The F adatom on the (111) surface of copper in Fm-3m, No. 225 (surface: unreconstructed (557), step type: A, terrace width: 12.4 Å, step length per F: 7.6 Å, site: fcc hollow at step, coordination: 1 Cu (terrace) + 2 Cu (step foot)) was studied in DFT-PBEsol (remark: not checked against measurements; on a coarse k-mesh; may be a saddle), where its relative energy ΔE with respect to the preferred site at the step equals 0.62 eV.